{"compound": "copper metasilicate", "space_group": "Pmma", "method": "r2SCAN+SOC", "remark": "not the ground state", "maximum site-projected spin moment [μ_B]": 0.693, "maximum magnitude of the site-projected orbital moment [μ_B]": 0.027}
{"compound": "V₂FePd₅", "space_group": "I4/mmm", "method": "HSEsol", "maximum site-projected spin moment [μ_B]": 3.824}
{"compound": "LaMnSbO₆", "space_group": "P312", "system": "-3% (101̄0) biaxial strain, out-of-plane dimension fixed", "method": "mBJ", "maximum site-projected spin moment [μ_B]": 2.554}
{"compound": "spinel nickel germanate", "system": "external pressure of 8 GPa", "method": "r2SCAN+rVV10", "maximum site-projected spin moment [μ_B]": 1.667, "experiment": "Ni2GeO4 (spinel, Fd-3m) at ambient pressure: ordered moment = 2.2 μB (for Ni, neutron diffraction)"}
{"compound": "CuF3", "space_group": "C2/m", "system": "-0.8% biaxial strain in the (001) plane", "method": "LDA+U", "maximum site-projected spin moment [μ_B]": 1.081}
{"compound": "Na₂V₂Br₅Cl", "space_group": "Amm2", "method": "LDA", "remark": "not the ground state", "maximum site-projected spin moment [μ_B]": 2.866}
{"compound": "manganese metasilicate", "space_group": "R3̄", "system": "+1.6% (0001) biaxial strain, out-of-plane dimension fixed", "method": "r2SCAN", "maximum site-projected spin moment [μ_B]": 4.290, "energy relative to the unstrained structure [meV atom⁻¹]": 8.170, "⟨σ∥⟩ (tension positive) [GPa]": 8.391}
{"compound": "MnInGaTe₄", "space_group": "I4̄", "system": "same cell size and shape as MgInGaTe₄", "method": "TASK", "maximum site-projected spin moment [μ_B]": 4.502}
{"compound": "NaRuF₆", "space_group": "R3̄", "method": "r2SCANh", "maximum site-projected spin moment [μ_B]": 2.248}
{"compound": "FeAlH₆", "space_group": "R3̄", "method": "HSE03", "maximum site-projected spin moment [μ_B]": 0.942}
{"compound": "Li₂CrOBr₅", "space_group": "Cm", "method": "PBEsol+SOC", "maximum site-projected spin moment [μ_B]": 1.024, "maximum magnitude of the site-projected orbital moment [μ_B]": 0.017}
{"compound": "Cu3In2FeS6", "space_group": "C2", "method": "HSE06", "remark": "not the ground state", "maximum site-projected spin moment [μ_B]": 3.809}
{"compound": "Sr₂CrTaO₆", "space_group": "I4/m", "method": "WC", "remark": "not the ground state", "maximum site-projected spin moment [μ_B]": 2.558}
{"compound": "SrRuTeO₆", "space_group": "P312", "system": "external pressure of 5 GPa", "method": "r2SCAN", "maximum site-projected spin moment [μ_B]": 1.287}
{"compound": "Sr₂CoAuP₂", "space_group": "P6̄m2", "method": "PBEsol+SOC", "remark": "doubtful", "maximum site-projected spin moment [μ_B]": 1.036}
{"compound": "Ni₂CuAgC₈N₈", "space_group": "Amm2", "method": "LDA", "remark": "doubtful: the run may have ended in a false, metastable or unconverged electronic or spin state", "maximum site-projected spin moment [μ_B]": 0.000}
{"compound": "LiCo₂GaSe₄", "space_group": "I4̄2m", "method": "mBJ", "maximum site-projected spin moment [μ_B]": 2.543}
{"compound": "Nd₆IrO₁₂", "space_group": "R3̄", "method": "HSE06", "remark": "doubtful", "maximum site-projected spin moment [μ_B]": 2.787}
{"compound": "AgNi₂AlO₄", "space_group": "I4̄2m", "method": "HLE16", "maximum site-projected spin moment [μ_B]": 1.432}
{"compound": "V₃GaO₈", "space_group": "Cm", "system": "ε_[010] = -3.6%, uniaxial", "method": "optB88-vdW", "maximum site-projected spin moment [μ_B]": 1.248}
{"compound": "VTiS₃Se", "space_group": "P3m1", "method": "HSE06+D3(BJ)", "maximum site-projected spin moment [μ_B]": 1.348}
{"compound": "NiAlO3", "space_group": "R-3", "method": "HSE06", "maximum site-projected spin moment [μ_B]": 1.223}
{"compound": "CsRb₃Ni₂O₄", "space_group": "Amm2", "method": "r2SCAN+rVV10", "maximum site-projected spin moment [μ_B]": 1.315, "excess enthalpy over a mechanical mixture of I4/mmm Cs₂NiO₂ and I4/mmm Rb₂NiO₂ [meV atom⁻¹]": 8.373}
{"compound": "CaNi₄O₈", "space_group": "R3̄m", "method": "optB86b-vdW+U", "maximum site-projected spin moment [μ_B]": 1.781}